FeZn2Cu [P4/mmm, tetragonal] by DFT-PBEsol -> compression modulus 147 GPa
KBiF4 [P4/mmm] by DFT (LDA) -> calculated electronic band gap 3.4 eV
SiGe7 [P3m1, trigonal] by PET-MAD-S 1.6 (machine-learned potential) -> mean κ_lat (T = 300 K) 37.28 W/(m K), lattice contribution to the thermal conductivity normal to the c axis at 300 K 40.82 W/(m K), lattice thermal conductivity parallel to c (300 K) 30.19 W/(m K), orientation-averaged phonon thermal conductivity at 300 K for isotopically pure material 41.91 W/(m K)
La4CuIn [P4/mmm, tetragonal] by hybrid DFT (HSE06) (remark: doubtful: it relaxed to a cell whose proportions differ from the given one's by over 8%) -> N(E) within ~0.2 eV of EF 0.843 states/eV per atom